bare W(110) against amorphous Si₃N₄ having 4.3 NH₂ and 4.3 NH sites per nm², initial uptake of trichloro(cyclopentadienyl)hafnium after the inhibitor aniline (100 Pa; a full layer wherever it stays), p_precursor = 10 Pa; transition-state theory on optB88-vdW//r2SCAN+rVV10 (no better than guessing on published processes) (remark: r2SCAN+rVV10 missed its lab check on sticking probabilities; first steps on ideal surfaces, not a film's selectivity; one patch of a glass that a learned potential made; the limits are for a further step that takes 1 s or no time; the slab has a lower form; this approach missed its lab check on selectivity; uptake on W(110) may be too high); lower bound on log10(r_uptake on W(110) / r_uptake on Si₃N₄) at 150 °C -2.3; lower bound on log10(r_uptake on W(110) / r_uptake on Si₃N₄) at 250 °C -1.8; lower bound on log10(r_uptake on W(110) / r_uptake on Si₃N₄) at 350 °C -1.2; upper limit of log10(R_W(110)/R_Si₃N₄) for uptake at 150 °C 0.4; upper limit of log10(R_W(110)/R_Si₃N₄) for uptake at 250 °C 1.5; upper limit of log10(R_W(110)/R_Si₃N₄) for uptake at 350 °C 2.1